Simulation summary

When Pt5RhNi2 [Pbam] is calculated with r2SCAN + spin-orbit coupling, the orbital moments (spins along a, Ni) is 0.013 μB, the orbital moments (spins along a, Rh) is 0.019 μB, the orbital moments (spins along b, Ni) is 0.019 μB and the orbital moments (spins along b, Rh) is 0.042 μB.

We ran r2SCAN on La2Y2Ge2N [I4/mmm] and found that its energy of formation is -1.2 eV/atom.

When NpTlCsF6 [P312] is calculated with r2SCAN, the site moments (Np) is 2.58 μB.

When PtCs2TeO6 [P-3m1] (calculated at 300 K) is calculated with r2SCAN, the median free path (heat carriers) is 36 nm, the median speed (heat carriers) is 7.3 km/s and the median lifetime (heat carriers) is 5.4 ps.

When CuPS3 [P42/mnm] is calculated with r2SCAN + spin-orbit coupling (remark: The undoped crystal's own electrons and holes change the coefficient by 10 μV/K or more up to 10¹⁸ per cm³ at 900 K, and the second set's often at heavier doping and lower temperature too. Those values hang on the gap, and on giving electrons and holes the same relaxation time. r2SCAN usually makes a gap too narrow), the undoped Seebeck coefficient with scattering by density of states (600 K) is 171 μV/K.

When the Ti self-interstitial (Ti_i) in tetragonal perovskite TiBaO3 (at the defect's most favorable μ limit) is calculated with r2SCAN with HSE06 band edges (remark: further charges may be stable; By its imaginary polar vibration the perfect crystal would distort at 0 K, and these numbers are for the undistorted form), the formation energy with Fermi level in mid gap is -1.77 eV.

We ran r2SCAN on IrKTeO6 [Imma] (remark: With all its spins parallel, the crystal lies 54 meV per spin above this order in r2SCAN, which is far more than in the model. So its spins don't follow the model, and none of these values can be relied on) and found that its Neel temperature is 41 K, its mean field temperature is 91 K, its Curie Weiss temperature is -77 K, its magnon bandwidth is 45 meV, its fastest magnon speed is 26 km/s and its slowest magnon speed is 3.3 km/s.

When Ibam SiSe2(100) on R-3m Bi2Te3(0001) is calculated with r2SCAN+rVV10 with HSE06 band edges, the valence offset (film less substrate) is -0.97 eV and the conduction offset (film less substrate) is 1.60 eV.

When AlAgTe2 [Pmn21] is calculated with r2SCAN+rVV10, the rms displacement along one axis at 0 K (Ag) is 0.056 Å, the rms displacement along one axis at 0 K (Al) is 0.057 Å and the rms displacement along one axis at 0 K (Te) is 0.044 Å.

When WSi2 (110)/1L PtTe2 is calculated with r2SCAN+rVV10, the change of vacuum level on adding the sheet is 0.177 eV.

When h-GaTe is calculated with HSE06 + spin-orbit coupling, the undoped Seebeck coefficient (900 K) is -71 μV/K.

When C24H24N6O8S2Zn [P-1] is calculated with r2SCAN+rVV10 shifted to the HSE06 gap, the Abbe number is 6.2.

When Cu in an interstitial position (Cu_i) in ReO3-type UO3 is calculated with r2SCAN with HSE06 band edges (remark: further charges may be stable; The perfect crystal gains by a distortion that a defect or a carrier set off in another calculation, so it is probably unstable at 0 K, and these numbers are for the undistorted form), the transition level above valence band (+3/+2) is 1.17 eV.

When the 197Au Mössbauer spectrum of La3Au2Sn4 [C2/m] is calculated with r2SCAN, the quadrupole splitting (Au) is 2.31 mm/s, the field gradient Vzz (Au) is 21.5 ×10²¹ V/m² and the field gradient's asymmetry (Au) is 0.30.

When Nb2SrO4 [Pbcm] is calculated with HSE06 + spin-orbit coupling, the undoped conductivity over relaxation time (900 K) is 6.4e-05 ×10¹⁸ per Ω m s.

When p-type carriers in In6S7 [P21/m] is calculated with r2SCAN + spin-orbit coupling (remark: The undoped crystal's own electrons and holes change the coefficient by 10 μV/K or more up to 10¹⁸ per cm³ at 600 K and up to 10¹⁹ at 900 K, and the second set's often at heavier doping and lower temperature too. Those values, of which some even have their sign reversed, hang on the gap, and on giving electrons and holes the same relaxation time. r2SCAN usually makes a gap too narrow. HSE06 gives these bands a gap of 0.81 eV), the Seebeck coefficient at 600 K (doping 1e+21 per cm³) is 37 μV/K.

When Hf3Nb on amorphous SiO2 is calculated with r2SCAN (remark: a learned potential made the glass; the effective work function missed its lab check), the unrelaxed work of separation is 2.613 J/m².

We ran r2SCAN with HSE06 band edges on Ti in an interstitial position (Ti_i) in m-HfO2 (at the defect's most favorable μ limit) and found that its formation energy with Fermi level at valence band top (charge +1) is -0.71 eV.

We ran r2SCAN + spin-orbit coupling on SrMnF4 [Cmcm] and found that its orbital moments (spins along c, Mn) is 0.002 μB and its orbital moments (spins along [−0.58 1 0], Mn) is 0.002 μB.

We ran r2SCAN on YZrAs [I4/mmm] and found that its field gradient Vzz (Y) is -3.63 ×10²¹ V/m², its field gradient's asymmetry (Y) is 0.00, its field gradient Vzz (Zr) is -2.29 ×10²¹ V/m², its field gradient's asymmetry (Zr) is 0.36, its quadrupole coupling size (Zr) is 9.75 MHz and its highest NQR line (Zr) is 2.85 MHz.

When the 189Os Mössbauer effect in OsTmB2 [Pnma] is calculated with r2SCAN, the quadrupole coupling (Os) is 12.07 mm/s, the field gradient Vzz (Os) is 16.9 ×10²¹ V/m² and the field gradient's asymmetry (Os) is 0.69.

We ran r2SCAN + spin-orbit coupling on electron transport in SnZnBa [P63/mmc] (remark: The undoped crystal's own electrons and holes change the coefficient by 10 μV/K or more up to 10²¹ per cm³ at 300 K, up to 10²¹ at 600 K and up to 10²¹ at 900 K, and the second set's often at heavier doping and lower temperature too. Those values hang on the overlap, and on giving electrons and holes the same relaxation time. r2SCAN can close a real gap) and found that its Seebeck coefficient at 900 K (doping 1e+18 per cm³) is -9 μV/K.

We ran r2SCAN + spin-orbit coupling on Cr2FeRhN [Pmm2] and found that its magnetic anisotropy constant is 0.32 MJ/m³ and its magnetic anisotropy energy is 0.040 meV per magnetic atom.

When p-type carriers in CaSb4Te7 [P-3m1] is calculated with HSE06 + spin-orbit coupling, the highest power factor over relaxation time (300 K) is 4.5 ×10¹⁰ W/(m K² s), the highest power factor over relaxation time (600 K) is 11 ×10¹⁰ W/(m K² s) and the highest power factor over relaxation time (900 K) is 16 ×10¹⁰ W/(m K² s).